Calculated properties

1. zinc-blende BP in F-43m, Sb on B's site, neutral: DFT (PBEsol) (remark: rough, as its electronic state depends on the k-points) distance from Sb to P (the 4 nearest P) 2.40 Å, stretching force constant between Sb and P (the 4 nearest P) 12.4 eV/Å²